amorphous multicomponent oxide with In, Ga and Zn cations in a mole ratio of 2:2:1, O atom (of a hydroxyl; neighbours Ga at 1.89 Å (which has 4 O), Zn at 2.15 Å (5 O); H at 0.967 Å; 0.97 Å from the defect) at interstitial H (charge +1; as a hydroxyl; nearest metals Ga at 2.3 Å, Zn at 2.6 Å, Ga at 2.9 Å, In at 3.1 Å and Ga at 3.2 Å), broadened by 1 eV, energy scale aligned to the experimental peak of ZnO; LAK with a full core hole on r2SCAN geometries (remark: such values missed their lab check; a learned potential made the glass; includes a lasting rearrangement of the glass); onset of the O K-edge absorption (where the cross-section reaches 0.25 Mb): 533.30 eV; centroid of the O K-edge absorption (over 528 to 548 eV): 539.21 eV; peak energy of the O K-edge absorption (1st of 2 peaks): 535.8 eV; peak energy of the O K-edge absorption (2nd of 2 peaks): 539.7 eV